Formula; Space group; Functional; Wire-grid extinction ratio at 365 nm [dB]; Wire-grid transmittance at 365 nm [%]
Al₄ZrC₄; P3̄m1, #164; Meep, on r2SCAN; 7.5; 83